Simulation summary

In4Ga3Sb6As (space group R3m) / LAK (remark: doubtful: the gap is so narrow that the bands may be crossed or inverted) / calculated minimum vertical band gap: 0.036 eV
rock salt muriate of potash (space group Fm-3m, cubic) / DFT-r2SCAN / calculated minimum vertical band gap: 5.818 eV [lab value: band gap = 8.4 eV (rocksalt)]